Calculated properties

RPBE at r2SCAN's lattice run on monoclinic HfO2 (space group P21/c), P on Hf's site, charge +1, C1 symmetry, local vibrational mode: the 3rd highest of 4, mainly a stretch of O-P (remark: its lab check passed, but had no case like this) finished: harm. freq. = 926 cm⁻¹
PBEsol ΔSCF on r2SCAN+rVV10 geometries run on bare W(110), surface W atom (bonded to 10 W, and to S of the adsorbate; level with the adsorbate-free surface's top heavy atom; one of 2 alike) beside reacted HexSH (split into C6H13S (on W) and H (on W)), coverage 0.88 per nm² (remark: its lab check passed, but had no case like this; other products may be lower) finished: binding energy of the W 4f7/2 photoemission line (zero at the Fermi level, calibrated using one measured line) = 31.18 eV, tungsten 4f7/2 core-electron binding energy shift (ΔCEBE) from the same level in the substrate = -0.21 eV